Calculated properties

Calculations on Al$_2$BiKO$_6$ (space group R3, #146) (at a pressure of 8 GPa) with evGW0@r2SCAN yield a calculated bandgap of 2.01 eV.
Calculations on Ag$_2$Cl$_6$SnSr (space group R3, #146) with LDA (VWN) yield a calculated bandgap of 2.58 eV.
Calculations on Cu$_2$RuZr (space group P4/mmm, #123) with DFT-HSE06 (remark: doubtful: it includes the strain energy of another functional's geometry) yield a formation energy per atom of -0.26 eV/atom.
With PBEsol+D3, we obtain for beryllium telluride (BeTe) (space group P4/nmm, #129) a V/N of 22.3 Å³ per atom.
Calculations on HNaSn (space group Ama2, #40) with PET-OMAD-S (machine-learned potential) yield a wavenumber of the lowest-lying optical phonon at the Brillouin zone centre (negative if imaginary) of 58.02 cm^-1.
Calculations on Al$_4$Ir$_5$Li (space group P4/mmm, #123) with BEEF-vdW yield a D(E) averaged from about 0.2 eV below to about 0.2 eV above E$_F$ of 0.267 states/eV per atom.
Calculations on Se$_2$Te (space group C2/m, #12) (uniaxial [001] strain of +2%, laterally clamped) with r2SCAN+D3(BJ) yield a calculated bandgap of 0.36 eV.
Calculations on Mo$_2$Se$_6$Ti (space group P3m1, #156) (under biaxial strain of -0.5% in the (0001) plane) with rVV10 yield a V/N of 21.5 Å³ per atom.
Calculations on MgCd3Se4 (space group P-43m) with WC yield a calculated bandgap of 0.91 eV.
Calculations on BaCuInZn (space group R3m, #160) with DFT-PBEsol yield an electrical resistivity at 300 K of 35.4 μΩ cm.
Calculations on CSnV$_2$ MAX phase (space group P6$_3$/mmc, #194) with DFT-HSE06 (remark: doubtful: it includes the strain energy of another functional's geometry) yield a formation energy per atom of -0.43 eV/atom.
With DFT-HSE06, we obtain for Au$_2$B (space group P6$_3$/mmc, #194) (fixed Pt$_2$B cell) a D(E) averaged from about 0.2 eV below to about 0.2 eV above E$_F$ of 0.253 states/eV per atom.
With HSE12, we obtain for C$_3$V$_2$W (space group Cm, #8) a calculated bandgap of 0.00 eV.
With PET-OMat-S (machine-learned potential), we obtain for F$_6$MoSr (space group P312, #149) (under biaxial strain of +0.8% in the (11$\bar{2}$0) plane) a wavenumber of the lowest-lying optical phonon at the Brillouin zone centre (negative if imaginary) of 55.11 cm^-1.
With DFT-HSE06, we obtain for Ba$_4$Cd$_3$Sn$_4$Zn (space group Imm2, #44) (remark: doubtful: the cell and its end members may not have kept one structure) a ΔH$_{mix}$ relative to BaZnSn (P63/mmc) and BaCdSn (P63/mmc) of 4.732 meV atom⁻¹.
With DFT-r2SCAN, we obtain for HfMnIrRh (space group F-43m) a V/N of 15.8 Å³ per atom.